Si(OEt)4 adsorbed on 4H-SiC(0001), with one H on each top Si atom, coverage 0.64 per nm², intact by RPBE-D3//r2SCAN+rVV10 (remark: not checked against measurements) → adsorption energy (negative if bound) -0.60 eV
PO(OMe)3 adsorbed on α-cristobalite SiO2(101) with 4.9 single silanols per nm², coverage 0.61 per nm², intact by RPBE-D3//r2SCAN+rVV10 (remark: the same calculation in r2SCAN+rVV10 missed its lab check) → adsorption energy (negative if bound) -0.89 eV